| compound | symmetry | system | functional | remark | formation energy [eV] |
|---|---|---|---|---|---|
| Mg3TiTa3N8 | R-3m, no. 166 | neutral magnesium self-interstitial, 30-atom cell, μi = μi(pure element) | vdW-DF2 | doubtful: it includes the strain energy of another functional's geometry | -2.3 |